Simulation summary

* Li2Ta2SeS3 [#156], -1.5% [1-100] uniaxial strain: PET-OMat-S (machine-learned potential) volume 16 Å³/atom
* Ca2RhAgN [#123]: PET-OMat-S (machine-learned potential) shear modulus (Hill average) 39.67 GPa, Young's modulus (Hill average) 100.7 GPa, elastic constant C11 113.8 GPa, elastic constant C12 21.08 GPa, elastic constant C13 42.08 GPa, elastic constant C33 285.2 GPa
* ordered Sn0.6Si0.4 [#44]: DFT-HSE06 formation energy 0.2 eV/atom
* Pb3HgSn2S6 [#12]: DFT-PBEsol (remark: doubtful: the gap is so narrow that the bands may be inverted) hole mass (harmonic mean over directions) 0.130 m_e
* K3Ag3BiP [#160]: vdW-DF3-opt2 volume 29 Å³/atom
* Co3Ni [P-6m2]: DFT-PBEsol net magnetic moment 1.4 μB/atom
* TaPd4 [#87]: TASK density of states within about 0.2 eV of the Fermi level 0.693 states/eV per atom
* Sn2SiGe3 [#8]: DFT-r2SCAN (remark: without LO-TO splitting) highest zone-center phonon frequency 376 cm-1